Computed values

Within DFT-PBEsol, D03 Ta3W in Fm-3m (remark: doubtful: it includes the strain energy of another functional's geometry) is found to have a mixing energy relative to Ta and W in the Im-3m structure of -44.70 meV atom⁻¹.